Within r2SCAN meta-GGA, Li₄Ag₃Sb₂ (space group P3m1, No. 156) is found to have a calculated band gap of 0.00 eV. Within HSE06 hybrid DFT, GdRu₂Sb (space group Fm-3m, No. 225) is found to have a calculated band gap of 0.23 eV.